Calculated properties

RPBE run on undercoordinated Si atom with three Si neighbours near the interface of a HfO2/SiO2 stack on Si(001), 0.6 Å into the Si from interface 4, the lower (001) face of Si against SiO2, total charge 0, reaction: Si• + NH3 → Si-NH2 + H (remark: one path at one site in one model; the released atom ends up bonded, not free; the bonds that change differ from those named; not checked against measurements) finished: energy of the initial state relative to the neutral dangling bond alone and NH3 in the gas = 0.52 eV, energy of the transition state relative to the neutral dangling bond alone and NH3 in the gas = 1.88 eV
RPBE run on a Si dangling bond (backed by two C and one N) near the interface of nitrided SiO2 on 4H-SiC(11-20), 0.6 Å into the 4H-SiC from interface 1, total charge 0, reaction: Si• + NH3 → Si-NH2 + H (remark: one path at one site in one model; the bonds that change differ from those named; not checked against measurements) finished: energy of the initial state relative to the neutral dangling bond alone and NH3 in the gas = 0.06 eV, energy of the transition state relative to the neutral dangling bond alone and NH3 in the gas = 1.40 eV, energy of the final state relative to the neutral dangling bond alone and NH3 in the gas = 1.39 eV